Computed values

Zn2ScInAl2O8 (C2/m) by r2SCAN+rVV10 => mixing energy relative to ZnScAlO₄ and ZnInAlO₄ in the Imma structure 5.639 meV per atom